DFT results

rev-vdW-DF2 predicts that the band of the O-H stretch of hydrogen-bonded OH bonded to Si (one mode per cell) at the reacting site after the step O-H* + MoOCl4 → O-MoOCl3* + HCl on α-cristobalite SiO2(101) slab bearing 4.9 single silanols (≡Si-OH) per square nanometer of surface (1.6 nm² surface cell) (remark: the product may have lower forms) has a mean internuclear distance r of the bonds taking part in the stretch of 0.979 Å.